Calculated properties

r2SCAN predicts that Ca<sub>3</sub>Pd<sub>4</sub>P<sub>4</sub> [Immm] has an absorptive part ε<sub>2</sub> of the interband dielectric function averaged from 800 to 2500 nm of 20.
r2SCAN gives LaBeGe<sub>2</sub> [Cmcm] an absorptive part ε<sub>2</sub> of the interband dielectric function averaged from 800 to 2500 nm of 33.
r2SCAN predicts that Ti<sub>5</sub>Os<sub>2</sub> [R-3m] has an absorptive part ε<sub>2</sub> of the interband dielectric function averaged from 800 to 2500 nm of 26.
r2SCAN predicts that CaIn<sub>2</sub>Ge<sub>2</sub> [P-3m1] has an absorptive part ε<sub>2</sub> of the interband dielectric function averaged from 800 to 2500 nm of 6.2.
r2SCAN predicts that YHfRu2 [P4/mmm] has an absorptive part ε<sub>2</sub> of the interband dielectric function averaged from 800 to 2500 nm of 15.
r2SCAN predicts that Ni<sub>2</sub>RuInC [P4/mmm] has an absorptive part ε<sub>2</sub> of the interband dielectric function averaged from 800 to 2500 nm of 23.
r2SCAN predicts that Ti<sub>5</sub>C<sub>4</sub>N [R-3m] has an absorptive part ε<sub>2</sub> of the interband dielectric function averaged from 800 to 2500 nm of 15.
r2SCAN predicts that Ti2ZnN [Cmcm] has an absorptive part ε<sub>2</sub> of the interband dielectric function averaged from 800 to 2500 nm of 34.
r2SCAN predicts that Ti<sub>4</sub>CrMn<sub>5</sub> [P4/mmm] has an absorptive part ε<sub>2</sub> of the interband dielectric function averaged from 800 to 2500 nm of 31.
r2SCAN predicts that CsRu<sub>2</sub>As<sub>2</sub> [I4/mmm] has an absorptive part ε<sub>2</sub> of the interband dielectric function averaged from 800 to 2500 nm of 7.4.
r2SCAN gives ZrWGe [Pnma] an absorptive part ε<sub>2</sub> of the interband dielectric function averaged from 800 to 2500 nm of 36.
r2SCAN gives SrAu<sub>10</sub>Sn [Pmmm] an absorptive part ε<sub>2</sub> of the interband dielectric function averaged from 800 to 2500 nm of 44.
r2SCAN predicts that Pd2IrTe2 [Ibam] has an absorptive part ε<sub>2</sub> of the interband dielectric function averaged from 800 to 2500 nm of 29.
r2SCAN predicts that TmCuPb [P6<sub>3</sub>mc] has an absorptive part ε<sub>2</sub> of the interband dielectric function averaged from 800 to 2500 nm of 12.
r2SCAN predicts that NbTcP [Pnma] has an absorptive part ε<sub>2</sub> of the interband dielectric function averaged from 800 to 2500 nm of 46.
r2SCAN+rVV10 gives Sr2InBiAs [P21/m] an absorptive part ε<sub>2</sub> of the interband dielectric function averaged from 800 to 2500 nm of 14.
r2SCAN gives Y<sub>2</sub>AgAl<sub>8</sub> [P4/mmm] an absorptive part ε<sub>2</sub> of the interband dielectric function averaged from 800 to 2500 nm of 31.
r2SCAN gives Mg3PdBi [P21/m] an absorptive part ε<sub>2</sub> of the interband dielectric function averaged from 800 to 2500 nm of 23.
r2SCAN gives Y<sub>3</sub>MgRu<sub>2</sub> [P4/mmm] an absorptive part ε<sub>2</sub> of the interband dielectric function averaged from 800 to 2500 nm of 28.
r2SCAN predicts that Ti<sub>2</sub>NbP [Cmcm] has an absorptive part ε<sub>2</sub> of the interband dielectric function averaged from 800 to 2500 nm of 48.
r2SCAN predicts that rhombohedral Pt₃CuB [R3̄m] has an absorptive part ε<sub>2</sub> of the interband dielectric function averaged from 800 to 2500 nm of 39.
r2SCAN gives Sr<sub>2</sub>CuSn<sub>3</sub> [Fmmm] an absorptive part ε<sub>2</sub> of the interband dielectric function averaged from 800 to 2500 nm of 16.
r2SCAN predicts that CaLaNi<sub>4</sub>Ge<sub>4</sub> [P4/mmm] has an absorptive part ε<sub>2</sub> of the interband dielectric function averaged from 800 to 2500 nm of 24.
r2SCAN gives CaMo<sub>2</sub>Ge<sub>2</sub>C [P4/mmm] an absorptive part ε<sub>2</sub> of the interband dielectric function averaged from 800 to 2500 nm of 24.
r2SCAN predicts that Ti<sub>3</sub>TaMn [C2/m] has an absorptive part ε<sub>2</sub> of the interband dielectric function averaged from 800 to 2500 nm of 41.
r2SCAN predicts that Ba<sub>4</sub>Cd<sub>3</sub>Tl [I4/mmm] has an absorptive part ε<sub>2</sub> of the interband dielectric function averaged from 800 to 2500 nm of 27.
r2SCAN+rVV10 predicts that La<sub>6</sub>GeP<sub>2</sub>Se<sub>3</sub> [C2/m] has an absorptive part ε<sub>2</sub> of the interband dielectric function averaged from 800 to 2500 nm of 2.9.
r2SCAN predicts that La<sub>3</sub>IrPt<sub>2</sub> [C2/m] has an absorptive part ε<sub>2</sub> of the interband dielectric function averaged from 800 to 2500 nm of 21.
r2SCAN gives Ti4Ir5Zn [P4/mmm] an absorptive part ε<sub>2</sub> of the interband dielectric function averaged from 800 to 2500 nm of 32.
r2SCAN predicts that Sc<sub>2</sub>FeNiC [P4/mmm] has an absorptive part ε<sub>2</sub> of the interband dielectric function averaged from 800 to 2500 nm of 29.
r2SCAN predicts that TiNbZnSn [Pmmm] has an absorptive part ε<sub>2</sub> of the interband dielectric function averaged from 800 to 2500 nm of 36.
r2SCAN+U predicts that SrLa<sub>2</sub>Mn<sub>2</sub>O<sub>7</sub> [I4/mmm] has an absorptive part ε<sub>2</sub> of the interband dielectric function averaged from 800 to 2500 nm of 4.1.